## Ru(tmm)(CO)2 adsorbed on Al/Ru-terminated RuAl(110), tmm: trimethylenemethane
rev-vdW-DF2 results
d_max(C-C) within the adsorbate: 1.48 Å
C-O bond length of the adsorbed species: 1.24 Å

## Ni(iPr-dad)2 adsorbed on Al/Ni-terminated NiAl(110) precovered with 4.9 C2H5 per nm², 1.64 nm² cell, iPr-dad: 1,4-diisopropyl-1,4-diazabutadiene
rev-vdW-DF2 results
d_max(C-C) within the adsorbate: 1.53 Å
longest nickel-nitrogen bond length in the adsorbate: 1.90 Å
longest carbon-nitrogen bond length in the adsorbate: 1.47 Å